First-principles data

Compound & Symmetry & Method & Density of states within about 0.4 eV of the Fermi level [states/eV per atom] \\
\hline
InGa$_{3}$N$_{3}$As & Cm & HSE & 0.037 \\